HSE06 hybrid DFT gives Sr2BiBr in R-3m a maximum zone-centre vibrational frequency of the computational cell of 132.5 cm^-1.

GGA-PBEsol gives S3Se2Sn6Te in Cm a maximum zone-centre vibrational frequency of the computational cell of 174.6 cm^-1 and a mixing enthalpy with respect to Cm Sn2STe and Cm Sn2SSe of 6.450 meV/atom.

HSE06+D3 gives HfS4Se2Zr2 in Cm a maximum zone-centre vibrational frequency of the computational cell of 323.2 cm^-1 and a mixing enthalpy with respect to P31m Hf3S4Se2 and P31m Zr3S4Se2 of 0.523 meV/atom.

PET-OMat-S (machine-learned potential) gives Al2CoCuPt in Cm a maximum zone-centre vibrational frequency of the computational cell of 386.2 cm^-1.